Calculated properties

With r²SCAN molecular dynamics, we obtain for the recoil ejection of Al from the surface of bare α-Al2O3(1-102) (Al sitting 0.41 Å below the top atom, 5-fold coordinated to substrate O, one run after a 19.8 eV kick straight out along the normal, lateral cell area 1.22 nm², 0 K) a kinetic energy of the Al along the normal (at 4.59 fs) of 18.12 eV, a kinetic energy of the Al along the normal (at 9.53 fs) of 14.69 eV, a kinetic energy of the Al along the normal (at 14.11 fs) of 11.84 eV, a kinetic energy of the Al along the normal (at 20.33 fs) of 8.64 eV, a kinetic energy of the Al along the normal (at 27.47 fs) of 6.99 eV and a kinetic energy of the Al along the normal (at 33.87 fs) of 6.07 eV.